{"formula": "AgGaSn2Bi4", "sg": "Cm", "xc": "r²SCAN+rVV10", "volume [Å³ per atom]": 30.9}
{"formula": "In3WN5 (indium tungsten nitride)", "sg": "P21", "xc": "r2SCAN", "magnetic moment [μB/atom]": 0.00}